Calculations on Al on Sn's site in BeSnN2 [Pna21] with a hydrogen-like model (on r2SCAN+rVV10's band mass) (remark: a hydrogen-like estimate) yield an EA − EV for Al of 0.07 eV and an energy separation between the deepest defect level and the nearest band edge of 0.07 eV.